r²SCAN gives the Ir-Pt compound IrPt8 (R-3, no. 148) (non-spin-polarized) a volume of 15 A^3/atom.